Simulation summary

Formula	Symmetry	Theory	Result
CaScAu2	#123	DFT (r2SCAN)	ρλ along the worst axis 11.5 ×10⁻¹⁶ Ω m²
Ga2Sn2Se5	#33	r2SCAN+rVV10	calculated E_g^dir 1.70 eV; calculated E_gap with SO coupling 1.47 eV